## orthorhombic Nb₂WMo₉ in Immm
r²SCAN+SOC results
formation energy: -0.06 eV per atom

## NbSi4C5 in P3m1
DFT-r2SCAN results
formation energy: -0.17 eV per atom

## rhombohedral Li₃NbSe₃Te in R3m
WC results
formation energy: -0.88 eV per atom

## BNbO4 in F-43m
SevenNet-0 (machine-learned potential) results
formation energy: -2.49 eV per atom

## trigonal MgSn₂Se₂Te in P3m1
DFT-PBEsol results
formation energy: -0.59 eV per atom

## cubic In₂Ge₂Te₇ in Fd3̄m
DFT (LDA) results
remark: doubtful: it includes the strain energy of another functional's geometry
formation energy: 0.18 eV per atom

## Pb4MgS5 in R-3m
DFT (LDA) results
remark: doubtful: it includes the strain energy of another functional's geometry
formation energy: -0.78 eV per atom

## rhombohedral PdNi₂Sn₄ in R3̄m
MACE-MPA-0 (machine-learned potential) results
formation energy: -0.29 eV per atom